DFT results

compound & symmetry & theory & average DOS within approximately ±0.2 eV of the Fermi level [states/eV per atom] & arithmetic mean of the Voigt and Reuss shear moduli [GPa] & Hill Young's modulus E$_{H}$ [GPa] & elastic stiffness c11 [GPa] & elastic stiffness c12 [GPa] & elastic stiffness c13 [GPa] \\
\hline
tetragonal Nb$_{3}$Mo$_{2}$Al & P4/mmm, no. 123 & r²SCAN & 0.545 & 76.39 & 202.3 & 331.4 & 125.2 & 132.2 \\